At the r2SCANh level, BaPb2TeO6 in C2/m shows a volume of 16.8 Å³/atom.
According to DFT-PBE, RbICl in P-1 has a ΔHf of -1.29 eV atom⁻¹.
At the r2SCAN+rVV10 level, RbAuHfTe3 in P-1 shows a G-modulus of 16 GPa and a Young's modulus of elasticity of 39 GPa.
At the DFT-r2SCAN level, W3OsB2 in Fmm2 shows a crystal density of 17.64 g/cm³, a signed distance to the hull of all other phases (positive above) of 64 meV/atom, an energy of cohesion of 7.61 eV atom⁻¹ and a N(EF) of 0.62 per eV per atom.
According to DFT-r2SCAN, Li2PdTeO6 in R3 has a crystal density of 5.28 g/cm³, a signed distance to the hull of all other phases (positive above) of -31 meV/atom and an energy of cohesion of 4.00 eV atom⁻¹.
According to DFT-PBE, LaCu2SbS4 in P21 has a ΔHf of -0.83 eV atom⁻¹.
According to DFT-HSE06, K2Ba2OTe2 in I4/mmm has a calculated smallest direct gap of 2.87 eV, a crystal density of 4.34 g/cm³ and a signed distance to the hull of all other phases (positive above) of 100 meV/atom.
At the DFT-r2SCAN level, Ca2MnSbO6 in P-1 shows a crystal density of 5.01 g/cm³, a signed distance to the hull of all other phases (positive above) of 3 meV/atom and an energy of cohesion of 5.19 eV atom⁻¹.
At the DFT-PBE level, BaHF3 in Pna21 shows a ΔHf of -2.99 eV atom⁻¹.
According to DFT-r2SCAN, CdBeTe2 in Pna21 has a G-modulus of 24 GPa and a Young's modulus of elasticity of 62 GPa.
At the DFT-r2SCAN level, GdTiO3Cl in C2/m shows a crystal density of 5.23 g/cm³, a signed distance to the hull of all other phases (positive above) of -16 meV/atom and an energy of cohesion of 6.46 eV atom⁻¹.
At the r2SCAN+rVV10 level, Na2CdSe2 in P-3m1 shows a calculated band gap of 1.05 eV.
At the r2SCAN+U level, RbFe2Cl6 in P3m1 shows a ΔHf of -1.37 eV atom⁻¹.
At the r2SCAN+rVV10 level, rock-salt ThAs shows a crystal density of 9.48 g/cm³, an energy of cohesion of 6.31 eV atom⁻¹ and a N(EF) of 0.639 per eV per atom.
At the r2SCAN+rVV10 level, CsAlTi2O6 in I41/a shows a net magnetization of 0.00 Bohr magnetons per atom.
At the DFT-r2SCAN level, YCuOSe in P4/nmm shows a ΔHf of -2.18 eV atom⁻¹.
At the DFT-HSE06 level, Lu(OH)2Cl in P21/m shows a calculated band gap of 6.39 eV.
According to r2SCAN+D4, CPNCl2 in P21 has a ΔHf of -0.12 eV atom⁻¹.
At the DFT-r2SCAN level, V6FeRh in Pm-3 shows a ΔHf of -0.22 eV atom⁻¹.
At the DFT-HSE06 level, Ca4P2Te in R-3m shows a calculated band gap of 2.13 eV.
At the r2SCAN+U level, NaTiF4 in Fdd2 shows a largest site-resolved magnetic moment of 0.70 μB, a Js of 0.15 T and a min(E_non-FM) − EFM of 3 meV per magnetic atom.
At the r2SCAN+U level, MnF3 in C2/c shows a crystal density of 3.68 g/cm³ and a signed distance to the hull of all other phases (positive above) of -93 meV/atom. When MnF3 (C2/c) is measured, the density is 3.701 g/cm³ (monoclinic, VF3 type, powder, 291 K, X-ray diffraction).
According to DFT-PBE, YCo2B6 in Cmmm has a largest site-resolved magnetic moment of 0.23 μB, a Js of 0.07 T, a modulus of the electron spin polarization P(EF) of 15 % and a min(E_non-FM) − EFM of 0.8 meV per magnetic atom.
According to DD-r2SCANH with spin-orbit coupling, TlAlAs2O6 in P312 has a calculated band gap of 5.05 eV.
At the DFT-r2SCAN level, Hg2ZrOF6 in Fd-3m shows a crystal density of 7.60 g/cm³, a signed distance to the hull of all other phases (positive above) of 33 meV/atom and an energy of cohesion of 4.06 eV atom⁻¹.
According to DFT-PBE, Nd3O3(BO3) in Cmc21 has a ΔHf of -3.08 eV atom⁻¹.
According to r2SCAN+rVV10, AgAu4I5 in P-421m has a volume of 31.9 Å³/atom.
At the DFT-r2SCAN level, Ni3RhO6 in R3 shows a net magnetization of 0.30 Bohr magnetons per atom.
At the DFT-r2SCAN level, BaCaIrH5 in P4mm shows a crystal density of 5.59 g/cm³, a signed distance to the hull of all other phases (positive above) of 23 meV/atom and an energy of cohesion of 3.54 eV atom⁻¹.
At the DFT-r2SCAN level, Na4CaP2 in R-3m shows a ΔHf of -0.63 eV atom⁻¹.
At the r2SCAN+U level, KNiAuF6 in I-4m2 shows a ΔHf of -1.92 eV atom⁻¹.
At the DFT-r2SCAN level, Sr4Ni2Mn2O11 in R-3m shows a ΔHf of -2.27 eV atom⁻¹.